Computed values

Calculations on In3GaP4 (P3m1) (-1% uniaxial strain along [1-100]) with SevenNet-0 (machine-learned potential) yield a strain energy per atom of 0.581 meV per atom and an applied uniaxial stress (σ > 0 for tension) of -0.740 GPa.